DFT results

## ordered Hf0.5Ti0.5Tc (Fm-3m)
r2SCAN meta-GGA results
E_f: -0.49 eV atom⁻¹

## CsMgSb (P4/nmm)
r2SCAN meta-GGA results
E_f: -0.75 eV atom⁻¹

## OsTe2 (Pa-3)
r²SCAN+rVV10 results
E_f: -0.15 eV atom⁻¹

## KBaCrO3I (P4/nmm)
r²SCAN+rVV10 results
E_f: -2.15 eV atom⁻¹

## CaMg2Te3 (P63/mmc)
r2SCAN meta-GGA results
E_f: -1.29 eV atom⁻¹

## Rb2CaSnO4 (I-4)
r²SCAN+rVV10 results
E_f: -2.10 eV atom⁻¹

## AlZr3Ti5WO20 (P-1)
r²SCANh results
E_f: -3.34 eV atom⁻¹

## BiPtTe (Pca21)
r2SCAN meta-GGA results
E_f: -0.35 eV atom⁻¹